Relaxed structures from a DFT study of these cases:
- C on O's site with added H near the interface of amorphous Al2O3 on amorphous InGaZnO4
- C on O's site near the interface of amorphous Al2O3 on amorphous InGaZnO4

They can include metastable forms and reference structures, such as a clean host or a free molecule. Learned potentials proposed many of the starting structures, and made any amorphous part.

A periodic cell (Al52CGa20HIn20O157Zn20, charge +2, net moment 1 μB), relaxed in r2SCAN:
271
Lattice="11 0 0 0 11 0 0 0 25.6374" pbc="T T T"
Ga 8.346 3.72 0.228
O 0.372 10.108 0.168
O 7.503 9.618 0.273
In 2.547 3.838 0.438
Zn 3.618 0.485 0.72
O 5.661 7.239 0.683
Zn 6.971 0.428 0.932
Ga 5.74 5.292 0.941
In 9.428 9.257 0.933
O 9.081 5.286 1.078
In 3.558 7.509 1.06
O 1.396 7.809 1.115
O 5.826 3.221 1.199
O 3.839 5.324 1.18
In 0.018 6.171 1.208
Zn 10.896 2.716 1.443
O 9.014 2.628 1.61
O 3.43 9.699 1.618
O 3.245 2.186 1.669
Zn 1.466 9.719 1.869
O 0.968 4.252 2.069
O 0.678 1.075 2.229
O 9.361 7.799 2.445
O 8.836 10.761 2.384
O 5.91 0.574 2.702
O 6.375 5.528 2.702
Zn 8.324 6.037 2.678
Ga 5.574 2.49 2.852
Ga 2.211 1.783 3.113
Zn 4.196 5.129 3.141
Ga 10.412 0.206 3.233
O 3.994 7.074 3.197
O 0.53 6.58 3.408
Zn 8.894 2.835 3.5
In 4.262 9.829 3.524
O 0.363 9.6 3.56
O 2.79 0.258 3.929
Ga 0.786 4.714 3.871
O 7.059 2.758 3.994
O 4.353 3.46 3.981
In 7.466 10.555 4.041
Ga 10.287 8.005 4.054
Zn 2.302 7.157 4.171
O 6.046 9.05 4.155
In 6.118 6.969 4.272
O 1.596 2.956 4.383
O 10.082 4.105 4.472
O 9.939 1.3 4.599
O 8.184 6.464 4.635
O 2.989 8.758 5.044
Zn 1.662 10.176 5.068
O 2.038 5.438 5.198
O 8.962 9.541 5.24
H 4.933 0.307 5.271
C 4.78 1.321 5.693
Ga 6.51 2.365 5.698
Zn 0.069 2.684 5.675
In 3.078 3.707 5.842
O 10.648 7.624 5.83
O 7.353 0.644 5.936
In 8.927 4.944 6.037
O 5.13 6.496 6.043
O 3.665 1.542 6.138
In 9.543 0.267 6.477
Zn 0.861 6.277 6.636
O 0.724 10.587 6.718
O 7.293 3.653 6.769
In 8.779 8.014 6.815
In 4.067 8.093 6.809
O 1.525 2.84 7.088
O 9.812 2.309 7.155
O 4.554 10.121 7.185
O 10.648 5.01 7.286
Zn 5.985 5.295 7.345
O 4.444 3.93 7.391
O 8 6.156 7.441
O 1.994 7.594 7.543
Zn 1.675 1.047 7.73
In 6.556 10.672 7.74
O 7.094 8.689 7.827
Ga 0.872 9.068 7.821
O 8.588 0.171 8.377
In 8.134 2.409 8.447
O 10.2 8.635 8.451
O 6.102 1.712 8.552
Ga 4.432 2.55 8.588
In 0.163 3.474 8.645
O 3.324 1.047 8.907
O 4.308 8.151 8.987
Ga 3.971 10.092 8.98
O 2.046 9.687 9.22
O 0.312 1.18 9.344
Zn 8.218 5.502 9.251
O 6.101 5.795 9.319
O 9.187 3.875 9.6
Zn 2.375 7.51 9.556
In 6.356 8.055 9.681
O 5.666 10.295 9.849
O 1.625 4.002 10.024
Ga 10.042 7.87 10.149
In 9.681 0.213 10.278
Zn 1.829 0.308 10.267
O 4.438 3.401 10.276
O 0.59 6.953 10.426
O 8.323 7.128 10.354
Zn 6.213 1.094 10.534
O 8.072 1.597 10.545
Ga 4.82 5.211 10.507
O 3.323 6.354 10.77
Ga 2.784 3.065 11.148
O 9.898 9.374 11.245
O 2.273 1.411 11.708
In 9.137 2.974 11.695
In 1.206 5.374 11.672
O 3.351 9.341 11.803
Ga 4.238 7.493 12.008
O 5.891 8.46 12.009
O 5.492 5.902 12.122
Zn 7.586 6.384 12.124
O 5.275 1.199 12.183
O 10.188 0.999 12.304
O 10.939 3.692 12.289
Zn 4.977 10.314 12.313
O 2.842 4.229 12.548
O 8.139 4.62 12.456
Ga 0.916 1.252 12.937
Ga 9.84 9.017 13.06
O 8.333 7.866 13.265
Ga 2.276 9.104 13.304
O 0.54 8.281 13.437
Zn 4.357 4.835 13.495
O 3.235 7.347 13.51
Ga 5.998 1.973 13.643
O 7.874 2.171 13.677
O 0.56 5.615 13.688
Ga 6.693 8.507 13.804
O 1.507 10.758 13.847
O 5.905 3.775 14.012
Al 0.012 3.996 14.091
Al 7.738 4.082 14.085
O 6.252 10.254 14.069
O 0.719 2.361 14.359
O 9.545 10.066 14.537
Al 0.629 7.003 14.677
In 9.351 1.163 14.835
O 9.393 3.782 14.894
O 7.463 5.628 15.034
O 3.093 9.255 15.089
O 5.729 7.653 15.238
O 4.136 5.715 15.341
Al 3.637 7.535 15.321
O 5.356 1.484 15.353
O 10.192 7.291 15.632
Al 1.923 10.472 15.593
Al 6.204 10.97 15.682
O 3.052 3.408 15.75
Al 5.834 5.765 15.844
O 1.973 6.793 15.754
O 0.661 4.256 16.027
Al 9.819 9.049 16.002
Al 1.377 2.521 16.074
Al 2.449 5.061 16.058
Al 8.623 6.549 16.076
O 7.857 0.355 16.226
O 2.235 1.016 16.282
Al 4.612 2.81 16.349
O 8.174 8.337 16.314
O 0.452 9.723 16.359
O 10.523 1.897 16.573
Al 9.808 3.61 16.717
O 5.752 4.16 16.769
O 5.529 9.8 16.803
Al 6.519 8.282 16.936
O 8.94 5.187 17.204
O 8.077 2.85 17.271
O 3.966 7.694 17.282
O 6.7 6.452 17.362
Al 7.284 4.368 17.634
O 2.725 10.206 17.704
Al 7.922 1.189 17.786
O 2.519 5.225 17.828
Al 4.178 9.345 17.836
O 4.304 1.978 17.864
Al 2.656 1.086 18.116
O 1.552 2.605 18.062
Al 0.98 9.626 18.066
Al 2.729 6.896 18.308
O 10.341 3.553 18.538
O 6.497 0.572 18.629
Al 10.896 1.815 18.642
O 1.393 7.997 18.563
O 10.204 9.132 18.579
Al 1.177 4.333 18.658
O 6.774 8.551 18.712
O 9.325 0.859 18.802
O 0.874 0.234 18.865
O 0.144 5.78 18.927
Al 7.235 6.841 19.154
O 7.48 4.796 19.342
Al 9.476 5.084 19.259
Al 10.721 7.48 19.286
Al 5.125 1.568 19.405
O 8.969 6.873 19.356
O 4.562 9.39 19.622
Al 9.496 10.332 19.663
O 3.396 0.931 19.848
Al 6.406 10.016 19.77
O 3.47 6.766 19.916
O 1.933 4.269 20.329
O 5.963 6.45 20.342
O 5.957 2.879 20.396
O 0.492 1.932 20.519
O 8.013 10.185 20.522
Al 0.983 0.24 20.743
Al 4.835 7.804 20.714
Al 6.158 4.694 20.773
O 5.621 0.414 20.862
Al 3.825 10.54 20.925
O 9.773 4.719 20.989
O 0.142 7.531 21.01
O 2.113 9.882 20.974
Al 2.975 5.518 21.055
O 10.474 10.417 21.097
Al 1.355 3.062 21.477
O 6.171 8.83 21.457
O 4.401 4.617 21.644
Al 6.549 1.76 21.722
Al 0.07 5.818 21.839
Al 1.701 8.186 21.794
O 3.62 8.224 22.003
Al 7.584 9.589 22.121
O 8.21 2.326 22.217
O 1.846 6.305 22.153
O 7.192 4.881 22.293
O 2.755 2.432 22.428
Al 8.845 4.141 22.406
O 0.52 4.024 22.644
O 3.985 10.926 22.739
O 0.959 0.478 22.84
Al 10.524 10.109 22.823
Al 4.176 3.388 22.9
O 9.036 8.989 22.931
O 7.09 0.105 23.076
O 5.609 2.36 23.121
O 9.848 5.983 23.13
Al 2.616 0.857 23.263
O 0.764 8.85 23.27
O 5.043 6.435 23.642
Al 4.174 7.912 23.629
Al 8.396 1.377 23.737
Al 6.612 5.792 23.708
Al 9.286 7.447 23.817
Al 5.419 10.838 23.799
O 9.82 0.371 24.045
O 9.289 3.643 24.168
O 5.392 9.125 24.233
Al 0.05 3.963 24.301
O 7.592 7.186 24.291
O 4.069 3.45 24.664
O 2.843 8.074 24.745
Al 0.524 0.699 24.799
O 2.335 0.642 24.944
Al 1.074 8.458 25.01
Al 5.701 2.616 25.073
O 6.723 4.611 25.074
O 7.497 1.967 25.165
O 0.484 2.458 25.204
O 0.995 5.098 25.239
O 10.296 7.768 25.244
O 5.258 0.785 25.302
Al 6.561 8.288 25.267

A periodic cell (Al52CGa20HIn20O157Zn20, charge +1), relaxed in r2SCAN:
271
Lattice="11 0 0 0 11 0 0 0 25.6374" pbc="T T T"
O 7.559 9.461 0.207
O 0.288 9.884 0.218
Ga 8.32 3.738 0.289
In 2.575 3.9 0.508
Zn 6.944 0.246 0.608
Zn 3.538 0.547 0.673
O 5.696 7.176 0.655
Ga 5.713 5.278 1.008
In 3.571 7.46 1.047
In 9.404 9.051 1
O 5.828 3.201 1.132
O 9 5.301 1.107
O 1.4 7.691 1.142
In 10.973 6.116 1.217
O 3.863 5.322 1.375
O 9.075 2.618 1.579
Zn 10.977 2.86 1.612
O 3.328 9.813 1.569
O 0.436 0.937 1.699
O 3.056 2.169 1.707
Zn 1.456 9.607 1.823
O 0.964 4.393 2.213
O 5.836 0.28 2.304
O 8.812 10.551 2.434
Ga 5.765 2.104 2.529
O 9.657 7.575 2.531
O 6.389 5.512 2.79
Ga 10.393 0.251 3.01
Zn 8.506 5.791 2.966
O 4.234 7.674 3.059
In 4.302 9.837 3.408
Ga 2.817 2.012 3.515
Zn 8.859 2.854 3.478
O 0.449 9.726 3.542
Zn 4.795 4.718 3.737
O 0.946 6.67 3.695
O 7.14 2.081 3.805
O 4.582 2.703 3.857
Ga 1.298 4.822 4
Ga 10.717 8.002 4.001
In 7.347 10.885 4.017
In 6.104 7.252 4.102
O 3.048 0.341 4.237
O 9.466 4.506 4.194
Zn 2.761 7.142 4.167
O 6.077 9.296 4.274
O 10.124 1.424 4.378
O 1.622 2.947 4.552
O 3.132 5.234 4.573
O 8.031 6.808 4.849
Zn 1.688 10.247 5.065
O 2.902 8.749 5.23
O 6.31 4.285 5.256
Ga 5.811 2.46 5.384
O 8.587 10.023 5.512
Zn 10.951 3.09 5.798
O 6.413 0.793 5.852
O 0.775 4.931 5.895
In 8.347 4.852 5.935
O 10.657 8.167 5.85
O 5.327 6.816 5.993
In 9.686 0.586 6.259
H 4.225 10.657 6.357
O 9.182 2.761 6.546
In 2.578 4.045 6.53
In 8.591 8.101 6.476
O 0.71 10.769 6.706
C 4.429 2.987 6.788
Zn 5.491 5.071 6.838
Zn 0.169 6.47 6.817
In 3.787 7.791 6.894
O 4.522 10.065 7.061
O 9.299 6.209 7.369
O 1.058 2.781 7.548
O 1.675 7.514 7.622
In 6.67 10.704 7.581
Ga 0.736 9.133 7.67
O 7.185 4.455 7.761
O 3.868 5.428 7.845
O 7.22 8.718 7.881
O 8.69 0.479 8.078
Zn 1.593 0.993 8.054
In 8.101 2.586 8.392
Ga 4.601 2.372 8.617
O 6.279 1.647 8.734
O 10.198 9.022 8.683
O 4.192 8.23 8.905
Ga 3.949 10.127 8.896
O 3.386 0.974 8.95
Zn 8.191 5.565 9.027
O 2.012 9.77 9.052
In 0.263 3.18 9.6
O 9.277 3.759 9.637
Ga 4.435 5.342 9.64
Zn 2.288 7.728 9.612
O 5.725 10.283 9.58
O 0.376 1.026 9.707
In 6.315 8.155 9.69
O 6.09 6.085 9.844
In 9.653 10.87 9.889
O 4.538 3.5 10.107
O 1.956 4.153 10.086
Ga 10.082 7.882 10.196
O 8.45 7.051 10.26
O 0.649 7 10.454
Zn 6.369 0.872 10.594
O 8.255 1.245 10.612
Zn 1.993 0.024 10.656
O 3.372 6.442 10.746
Ga 3.082 3.126 11.251
O 9.911 9.379 11.328
O 2.259 1.587 11.74
In 1.464 5.518 11.71
O 5.681 8.658 11.744
In 9.039 2.709 11.835
O 3.029 9.74 11.757
O 10.941 3.689 11.948
Zn 7.636 6.241 11.941
Ga 4.417 7.308 12.016
O 5.287 1.197 12.135
O 8.15 4.492 12.429
Zn 4.812 10.332 12.457
O 3.066 4.363 12.572
O 10.217 1.171 12.851
O 5.809 6.408 12.87
Ga 1.041 1.353 13.12
O 8.253 7.8 13.146
Ga 9.748 8.933 13.116
Ga 2.205 9.14 13.328
O 3.245 7.474 13.397
O 0.51 8.252 13.444
Ga 5.964 1.968 13.642
Zn 4.538 4.955 13.555
O 0.544 5.582 13.599
O 7.827 2.135 13.726
Al 10.938 3.967 13.75
Ga 6.522 8.193 13.684
O 5.925 3.749 14.006
O 6.101 10.026 14.02
O 1.489 10.801 13.96
Al 7.748 4.075 14.1
O 1.061 2.74 14.289
O 9.496 9.917 14.616
Al 0.598 6.945 14.654
In 9.327 1.015 14.82
O 9.483 3.853 14.786
O 7.454 5.576 15.089
O 3.087 9.246 15.085
O 5.303 1.404 15.31
Al 3.644 7.54 15.336
O 4.138 5.731 15.371
O 5.709 7.627 15.353
O 10.182 7.206 15.629
Al 6.141 10.852 15.598
O 1.978 6.754 15.669
Al 1.947 10.452 15.695
O 3.092 3.423 15.84
Al 5.828 5.757 15.916
Al 1.405 2.569 16.081
Al 2.493 5.067 16.122
Al 8.617 6.488 16.117
Al 9.831 8.958 16.088
O 7.776 0.271 16.174
O 2.248 1.04 16.281
O 10.558 1.891 16.358
Al 4.617 2.745 16.382
O 0.71 4.283 16.406
O 8.198 8.25 16.407
O 0.464 9.662 16.388
Al 9.867 3.581 16.652
O 5.75 4.106 16.773
O 5.518 9.776 16.831
Al 6.525 8.258 16.97
O 8.076 2.765 17.159
O 8.925 5.109 17.205
O 3.917 7.694 17.3
O 6.676 6.409 17.413
Al 7.296 4.264 17.624
Al 7.888 1.117 17.733
O 2.708 10.186 17.667
O 4.317 1.918 17.899
O 2.599 5.242 17.882
Al 4.17 9.332 17.862
Al 2.642 1.071 18.135
O 1.531 2.54 18.104
Al 0.967 9.579 18.102
Al 2.745 6.896 18.376
O 10.273 3.464 18.512
Al 1.128 4.324 18.482
O 1.372 7.949 18.579
O 10.17 9.071 18.555
O 6.499 0.533 18.657
O 9.327 0.787 18.709
Al 10.892 1.787 18.727
O 6.756 8.513 18.746
O 0.093 5.742 18.841
O 0.851 0.186 18.866
Al 9.456 5.017 19.216
Al 7.209 6.791 19.168
O 7.467 4.698 19.333
Al 10.686 7.418 19.275
O 8.938 6.81 19.357
Al 5.123 1.507 19.459
O 4.548 9.346 19.638
Al 9.473 10.291 19.649
Al 6.384 9.98 19.801
O 3.35 0.883 19.868
O 3.47 6.758 19.973
O 1.841 4.266 20.297
O 5.957 6.381 20.36
O 0.425 1.891 20.502
O 5.98 2.791 20.451
O 7.993 10.192 20.526
Al 0.962 0.173 20.743
Al 6.155 4.608 20.771
Al 4.854 7.763 20.753
O 5.566 0.347 20.884
O 9.79 4.682 20.943
O 2.071 9.746 20.853
Al 3.756 10.474 20.941
Al 2.94 5.457 21.032
O 0.118 7.448 20.999
O 10.434 10.338 21.089
Al 1.304 3.027 21.442
O 6.206 8.773 21.475
O 4.372 4.566 21.622
Al 6.594 1.651 21.81
Al 0.077 5.758 21.808
Al 1.675 8.15 21.767
O 3.622 8.242 22.018
Al 7.597 9.61 22.143
O 8.264 2.327 22.242
O 1.845 6.268 22.162
O 7.194 4.839 22.288
Al 8.876 4.177 22.377
O 2.687 2.444 22.471
O 0.995 0.421 22.56
O 0.473 3.984 22.644
O 3.863 10.928 22.751
Al 4.131 3.365 22.9
Al 10.606 10.204 22.874
O 6.985 0.091 23.02
O 9.06 9.058 23.004
O 5.605 2.399 23.117
O 9.797 5.912 23.09
Al 2.468 0.852 23.294
O 0.761 8.816 23.271
O 5.033 6.415 23.635
Al 4.142 7.881 23.632
Al 6.594 5.745 23.686
Al 5.338 10.805 23.729
Al 9.29 7.435 23.756
Al 8.706 1.702 23.856
O 9.993 0.509 24.194
O 9.326 3.522 24.198
O 7.588 7.147 24.191
Al 0.112 3.943 24.33
O 5.342 9.105 24.253
O 4.049 3.464 24.678
O 2.822 8 24.763
O 2.16 0.54 24.96
Al 5.707 2.618 24.99
Al 1.041 8.352 25.001
O 6.721 4.601 25.084
O 5.184 0.796 25.214
O 7.498 1.94 25.158
O 10.275 7.623 25.229
Al 6.549 8.201 25.182
O 0.595 2.57 25.334
O 1.005 5.136 25.256
Al 0.448 0.726 25.468

A periodic cell (Al52CGa20HIn20O157Zn20, charge -1), relaxed in r2SCAN:
271
Lattice="11 0 0 0 11 0 0 0 25.6374" pbc="T T T"
O 7.589 9.476 0.184
O 0.303 9.893 0.187
Ga 8.338 3.79 0.292
In 2.584 3.916 0.513
Zn 6.952 0.255 0.59
O 5.708 7.19 0.626
Zn 3.563 0.578 0.676
Ga 5.696 5.29 1.05
In 3.58 7.501 1.027
In 9.433 9.046 1.001
O 5.814 3.212 1.142
O 8.992 5.361 1.09
O 1.405 7.71 1.111
O 3.845 5.392 1.248
In 10.995 6.119 1.241
O 9.146 2.671 1.521
O 3.346 9.806 1.497
Zn 0.039 2.848 1.626
O 0.456 0.923 1.691
O 3.067 2.18 1.706
Zn 1.482 9.627 1.808
O 5.79 0.249 2.223
O 1.012 4.399 2.17
O 8.889 10.524 2.416
Ga 5.838 2.081 2.533
O 9.703 7.57 2.528
O 6.397 5.552 2.798
Ga 10.452 0.233 3.041
Zn 8.501 5.813 2.976
O 4.268 7.742 3.041
In 4.388 9.88 3.316
Zn 8.898 2.883 3.448
Ga 2.889 1.985 3.529
O 0.519 9.709 3.539
O 7.309 1.91 3.595
O 1.012 6.65 3.645
O 4.666 2.601 3.882
Zn 5.005 4.643 3.985
Ga 1.41 4.794 3.962
Ga 10.789 7.981 3.986
In 7.441 10.857 4.019
O 3.06 0.269 4.18
O 9.526 4.523 4.159
Zn 2.838 7.114 4.162
In 6.085 7.267 4.169
O 6.111 9.325 4.3
O 10.171 1.43 4.379
O 1.629 2.917 4.462
O 3.219 5.199 4.46
O 8.031 6.809 4.847
Zn 1.773 10.16 5.105
O 6.517 4.071 5.173
O 2.902 8.623 5.358
O 8.729 9.984 5.457
Ga 5.709 2.387 5.558
Zn 0.013 3.08 5.731
O 10.706 8.121 5.821
O 6.704 0.873 5.876
In 8.359 4.826 5.901
O 0.883 4.908 5.859
O 5.277 6.6 5.966
In 9.684 0.617 6.263
In 8.646 8.097 6.46
H 4.199 10.902 6.455
O 9.264 2.788 6.575
In 2.658 4.022 6.572
O 0.737 10.755 6.705
Zn 0.234 6.429 6.77
C 4.433 3.002 6.851
Zn 5.469 4.829 6.918
In 3.733 7.548 6.965
O 4.54 10.235 7.066
O 9.371 6.188 7.321
O 1.056 2.733 7.509
In 6.66 10.711 7.585
O 1.593 7.5 7.695
Ga 0.727 9.137 7.687
O 7.253 4.507 7.798
O 7.202 8.698 7.812
Zn 1.667 0.974 8.025
O 3.646 5.596 7.956
O 8.69 0.491 8.086
In 8.062 2.595 8.348
Ga 4.557 2.358 8.601
O 10.155 9.033 8.668
O 6.265 1.647 8.772
O 4.209 8.248 8.883
Ga 3.958 10.114 8.874
Zn 8.405 5.536 8.965
O 3.366 0.93 9.107
O 1.999 9.729 9.077
In 0.258 3.138 9.458
O 9.29 3.726 9.634
Zn 2.221 7.721 9.627
In 6.301 8.132 9.641
O 5.758 10.251 9.593
O 0.393 1.012 9.698
Ga 4.309 5.354 9.653
In 9.658 10.884 9.883
O 4.477 3.509 10.122
O 1.885 4.126 10.102
O 5.932 6.121 10.076
O 8.383 7.031 10.19
Ga 10.012 7.887 10.173
O 0.546 6.979 10.471
Zn 2.048 0.055 10.639
Zn 6.37 0.862 10.593
O 8.258 1.228 10.651
O 3.246 6.476 10.796
Ga 3.039 3.124 11.252
O 9.84 9.368 11.317
In 1.368 5.488 11.697
O 2.252 1.587 11.791
In 9.045 2.734 11.806
Zn 7.401 6.139 11.78
O 5.668 8.631 11.771
O 3.027 9.756 11.788
O 10.903 3.721 12.008
Ga 4.382 7.292 12.006
O 5.297 1.178 12.149
O 8.088 4.483 12.408
Zn 4.822 10.315 12.448
O 3.004 4.362 12.58
O 10.199 1.185 12.862
O 5.741 6.388 12.924
Ga 1.018 1.358 13.13
O 8.224 7.744 13.122
Ga 9.698 8.888 13.093
Ga 2.195 9.156 13.337
O 3.25 7.509 13.434
O 0.492 8.262 13.447
Ga 5.956 1.965 13.646
Zn 4.48 4.929 13.555
O 0.563 5.579 13.647
Ga 6.503 8.169 13.652
O 7.814 2.15 13.754
Al 10.925 3.978 13.787
O 5.889 3.745 14.024
O 6.108 10.012 14.033
O 1.452 10.805 13.984
Al 7.722 4.077 14.088
O 1.031 2.733 14.321
O 9.464 9.906 14.585
Al 0.603 6.963 14.657
In 9.315 1.012 14.807
O 9.459 3.877 14.804
O 7.431 5.563 15.102
O 3.062 9.261 15.121
O 5.296 1.398 15.324
Al 3.633 7.551 15.33
O 4.109 5.731 15.381
O 5.696 7.622 15.361
O 10.172 7.21 15.617
Al 6.141 10.846 15.596
O 1.964 6.773 15.701
Al 1.911 10.458 15.705
O 3.074 3.423 15.855
Al 5.803 5.758 15.907
Al 9.806 8.959 16.048
Al 1.386 2.572 16.097
Al 2.479 5.075 16.124
Al 8.613 6.482 16.094
O 7.776 0.27 16.181
O 2.223 1.04 16.302
O 10.531 1.894 16.376
Al 4.604 2.743 16.384
O 0.694 4.287 16.426
O 8.188 8.239 16.412
O 0.421 9.674 16.405
Al 9.838 3.584 16.657
O 5.724 4.109 16.782
O 5.51 9.779 16.834
Al 6.507 8.249 16.964
O 8.053 2.782 17.17
O 8.914 5.124 17.211
O 3.913 7.699 17.308
O 6.651 6.398 17.422
Al 7.274 4.29 17.62
Al 7.877 1.129 17.732
O 2.684 10.187 17.689
O 4.299 1.917 17.906
O 2.587 5.247 17.887
Al 4.154 9.34 17.854
Al 2.623 1.072 18.147
O 1.516 2.547 18.115
Al 0.942 9.583 18.117
Al 2.733 6.903 18.37
O 10.253 3.472 18.517
Al 1.11 4.335 18.476
O 1.356 7.949 18.575
O 10.166 9.08 18.602
O 6.488 0.538 18.651
O 9.31 0.802 18.72
Al 10.875 1.798 18.73
O 6.748 8.514 18.74
O 0.076 5.75 18.841
O 0.831 0.198 18.872
Al 9.44 5.022 19.22
Al 7.197 6.795 19.166
O 7.46 4.702 19.335
Al 10.671 7.423 19.284
O 8.924 6.814 19.372
Al 5.113 1.508 19.462
O 4.54 9.352 19.63
Al 9.464 10.31 19.665
Al 6.374 9.982 19.796
O 3.333 0.885 19.877
O 3.461 6.767 19.968
O 1.828 4.279 20.294
O 5.981 2.791 20.444
O 5.945 6.381 20.354
O 0.415 1.906 20.505
O 7.98 10.202 20.524
Al 0.955 0.188 20.749
Al 4.848 7.766 20.747
Al 6.149 4.61 20.773
O 2.05 9.75 20.838
O 5.556 0.349 20.875
O 9.788 4.681 20.942
Al 3.742 10.464 20.943
Al 2.936 5.464 21.026
O 0.113 7.45 21.001
O 10.42 10.372 21.104
Al 1.302 3.039 21.442
O 6.205 8.774 21.458
O 4.364 4.561 21.602
Al 6.596 1.653 21.812
Al 0.077 5.762 21.812
Al 1.666 8.161 21.767
O 3.621 8.276 22.001
Al 7.588 9.615 22.141
O 8.265 2.335 22.243
O 1.849 6.283 22.156
O 7.188 4.848 22.285
Al 8.87 4.195 22.382
O 2.689 2.454 22.458
O 1.004 0.432 22.558
O 0.482 4.005 22.643
O 3.859 10.937 22.742
Al 4.133 3.371 22.896
Al 10.601 10.223 22.886
O 6.97 0.096 23.001
O 9.053 9.068 22.995
O 5.613 2.421 23.104
O 9.781 5.928 23.071
Al 2.474 0.869 23.297
O 0.755 8.828 23.257
O 5.029 6.425 23.565
Al 4.149 7.894 23.615
Al 6.584 5.753 23.692
Al 5.333 10.816 23.723
Al 9.286 7.447 23.753
Al 8.72 1.734 23.867
O 9.995 0.525 24.183
O 9.332 3.545 24.183
O 7.581 7.159 24.173
O 5.356 9.113 24.233
Al 0.122 3.946 24.333
O 4.045 3.463 24.665
O 2.822 8.016 24.726
O 2.177 0.55 24.956
Al 5.715 2.645 24.997
Al 1.045 8.359 24.99
O 6.714 4.607 25.081
O 5.188 0.819 25.185
O 7.502 1.952 25.153
O 0.994 5.153 25.24
O 10.278 7.635 25.211
Al 6.566 8.222 25.18
O 0.612 2.566 25.31
Al 0.465 0.73 25.47
